1. hexagonal Zr₆SnSb₂ [P6̄2m, #189]: DFT-r2SCAN absorption cross section per unit volume of a small sphere in water from 400 to 700 nm 17 μm²/μm³, absorption cross section per unit volume of a small sphere in water from 700 to 1350 nm 3.5 μm²/μm³
2. tetragonal SrCo₂Ga₂ [I4/mmm, #139]: DFT-r2SCAN absorption cross section per unit volume of a small sphere in water from 400 to 700 nm 20 μm²/μm³, absorption cross section per unit volume of a small sphere in water from 700 to 1350 nm 4.1 μm²/μm³
3. Rb [I4/mmm]: DFT-r2SCAN absorption cross section per unit volume of a small sphere in water from 400 to 700 nm 36 μm²/μm³, absorption cross section per unit volume of a small sphere in water from 700 to 1350 nm 66 μm²/μm³
4. Ba2Au4Ge3Bi [P-4m2]: DFT-r2SCAN absorption cross section per unit volume of a small sphere in water from 400 to 700 nm 19 μm²/μm³, absorption cross section per unit volume of a small sphere in water from 700 to 1350 nm 7.3 μm²/μm³
5. tetragonal Ta₂VW₃ [P4/mmm, #123]: DFT-r2SCAN absorption cross section per unit volume of a small sphere in water from 400 to 700 nm 12 μm²/μm³, absorption cross section per unit volume of a small sphere in water from 700 to 1350 nm 4.8 μm²/μm³
6. tetragonal LaPdSb₂ [P4/nmm, #129]: r2SCAN+rVV10 absorption cross section per unit volume of a small sphere in water from 400 to 700 nm 20 μm²/μm³, absorption cross section per unit volume of a small sphere in water from 700 to 1350 nm 6.4 μm²/μm³
7. orthorhombic Ca₂AuP [Amm2, #38]: DFT-r2SCAN absorption cross section per unit volume of a small sphere in water from 400 to 700 nm 9.2 μm²/μm³, absorption cross section per unit volume of a small sphere in water from 700 to 1350 nm 4.2 μm²/μm³
8. β-YbAlB₄: DFT-r2SCAN absorption cross section per unit volume of a small sphere in water from 400 to 700 nm 19 μm²/μm³, absorption cross section per unit volume of a small sphere in water from 700 to 1350 nm 5.9 μm²/μm³
9. rhombohedral La₃Ni₂Ga₇ [R3̄m, #166]: DFT-r2SCAN absorption cross section per unit volume of a small sphere in water from 400 to 700 nm 14 μm²/μm³, absorption cross section per unit volume of a small sphere in water from 700 to 1350 nm 4.6 μm²/μm³
10. tetragonal SrSc₄Cu₅ [P4/mmm, #123]: DFT-r2SCAN absorption cross section per unit volume of a small sphere in water from 400 to 700 nm 27 μm²/μm³, absorption cross section per unit volume of a small sphere in water from 700 to 1350 nm 9.2 μm²/μm³
11. tetragonal Sr₂Pd₄AgSn₃ [P4̄m2, #115]: DFT-r2SCAN absorption cross section per unit volume of a small sphere in water from 400 to 700 nm 34 μm²/μm³, absorption cross section per unit volume of a small sphere in water from 700 to 1350 nm 5.4 μm²/μm³
12. rhombohedral YIrAl₄Ge₂ [R3̄m, #166]: DFT-r2SCAN absorption cross section per unit volume of a small sphere in water from 400 to 700 nm 14 μm²/μm³, absorption cross section per unit volume of a small sphere in water from 700 to 1350 nm 4.0 μm²/μm³
13. ScZr2N2 [Immm]: DFT-r2SCAN absorption cross section per unit volume of a small sphere in water from 400 to 700 nm 19 μm²/μm³, absorption cross section per unit volume of a small sphere in water from 700 to 1350 nm 8.8 μm²/μm³
14. orthorhombic Sc₆Rh₂Sn [Immm, #71]: DFT-r2SCAN absorption cross section per unit volume of a small sphere in water from 400 to 700 nm 16 μm²/μm³, absorption cross section per unit volume of a small sphere in water from 700 to 1350 nm 5.2 μm²/μm³
15. monoclinic HfZr₄O [C2/c, #15]: DFT-r2SCAN absorption cross section per unit volume of a small sphere in water from 400 to 700 nm 13 μm²/μm³, absorption cross section per unit volume of a small sphere in water from 700 to 1350 nm 4.5 μm²/μm³
16. Ca2Pd6Bi [C2/m]: DFT-r2SCAN absorption cross section per unit volume of a small sphere in water from 400 to 700 nm 22 μm²/μm³, absorption cross section per unit volume of a small sphere in water from 700 to 1350 nm 5.7 μm²/μm³
17. trigonal Sr₃ScTa₂O₉ [P3̄m1, #164]: DFT-r2SCAN absorption cross section per unit volume of a small sphere in water from 400 to 700 nm 2.4 μm²/μm³, absorption cross section per unit volume of a small sphere in water from 700 to 1350 nm 27 μm²/μm³
18. monoclinic La₈PtIn₂ [C2/m, #12]: DFT-r2SCAN absorption cross section per unit volume of a small sphere in water from 400 to 700 nm 15 μm²/μm³, absorption cross section per unit volume of a small sphere in water from 700 to 1350 nm 4.1 μm²/μm³
19. tetragonal Ta₂VW₅ [I4/mmm, #139]: DFT-r2SCAN absorption cross section per unit volume of a small sphere in water from 400 to 700 nm 12 μm²/μm³, absorption cross section per unit volume of a small sphere in water from 700 to 1350 nm 4.5 μm²/μm³
20. orthorhombic Zr₅Ru₆Ga [Immm, #71]: DFT-r2SCAN absorption cross section per unit volume of a small sphere in water from 400 to 700 nm 8.4 μm²/μm³, absorption cross section per unit volume of a small sphere in water from 700 to 1350 nm 3.6 μm²/μm³
21. Sc4SbAs2Se [P2/m]: DFT-r2SCAN absorption cross section per unit volume of a small sphere in water from 400 to 700 nm 12 μm²/μm³, absorption cross section per unit volume of a small sphere in water from 700 to 1350 nm 6.8 μm²/μm³
22. tetragonal Ni₆SnAs [P4/mmm, #123]: DFT-r2SCAN absorption cross section per unit volume of a small sphere in water from 400 to 700 nm 19 μm²/μm³, absorption cross section per unit volume of a small sphere in water from 700 to 1350 nm 2.7 μm²/μm³
23. Mg2Ni5GaB2 [P4/mbm]: DFT-r2SCAN absorption cross section per unit volume of a small sphere in water from 400 to 700 nm 22 μm²/μm³, absorption cross section per unit volume of a small sphere in water from 700 to 1350 nm 5.7 μm²/μm³
24. orthorhombic BaLaPdS₃ [Cmcm, #63]: r2SCAN+rVV10 absorption cross section per unit volume of a small sphere in water from 400 to 700 nm 3.6 μm²/μm³, absorption cross section per unit volume of a small sphere in water from 700 to 1350 nm 8.8 μm²/μm³